| compound | space group | system | functional | result |
|---|---|---|---|---|
| ordered GaSe0.5S0.5 | R-3m, rhombohedral | neutral Ga antisite on the S site (Ga_{S}), 32-atom host supercell, chemical potentials taken from the elemental phases | rVV10 | E_form 2.96 eV |
| AuNi2MgN | P4/mmm, tetragonal | As substituting for N (As_{N}), dopant: As, 25% | DFT-r2SCAN | DOS within ~0.4 eV of E_F 0.503 states/eV per atom |